Calculated properties

* the reaction MoO2I2* + Al* → MoO2I* + AlI* on Mo(110) precovered with 14.3 Al per nm², 1.12 nm² cell: rev-vdW-DF2 (remark: this method missed its lab check on clean surfaces' barriers; it may split as it lands; only an estimate, as no saddle converged) barrier height from the separately adsorbed reactants 0.60 eV